aluminum thallium antimonide AlTlSb₂ (I4̄2d)
functional: HSE06
second-order elastic constant C13: 34.14 GPa
second-order elastic constant C33: 69.50 GPa
second-order elastic constant C44: 33.37 GPa
ν_VRH: 0.263
aggregate compressional wave velocity VP: 3.647 km s⁻¹
polycrystalline transverse sound velocity: 2.069 km s⁻¹

CdSnAsSb (R3m), +3% uniaxial strain along [0001]
functional: PET-OMat-S (machine-learned potential)
atomic volume: 33.7 Å^3/atom

BiSbO4 (Cm)
functional: r2SCAN
lowest zone-center optical phonon frequency (negative if imaginary): 103.6 cm^-1
ε∞ (isotropic average): 4.420
polarization-averaged long-wavelength refractive index: 2.103

TiTaNbRu3 (P4mm)
functional: vdW-DF-C09
remark: doubtful: it includes the strain energy of another functional's geometry
formation energy from the elements: -0.43 eV atom⁻¹

potassium aluminum silicide KAlSi (P6̄m2)
functional: r2SCAN
atomic volume: 28.4 Å^3/atom

MgZrCu₄ intermetallic (F4̄3m)
functional: HSE06
K0: 112 GPa

niobium sulfide NbS (P6̄m2), (101̄0) plane strained biaxially by -1%
functional: HSE06
remark: without LO-TO splitting
maximum zone-center phonon frequency (no LO-TO splitting): 390 cm^-1

MgGa2Se2STe (P1)
functional: r2SCAN
D_calc: 4.302 g/cm³
avg. NN distance rNN: 2.405 angstrom
unit cell dimension a: 5.795 angstrom
b-axis lattice constant: 5.871 angstrom
lattice parameter c: 6.727 angstrom
average distance d_avg from Se to the 3 nearest atoms: 2.482 angstrom